Computed values

cubic BP (110) with an α-MoB (001) overlayer by r²SCAN+rVV10 => shortest nearest-neighbour distance across the interface 1.82 Å, interfacial dipole shift -0.438 eV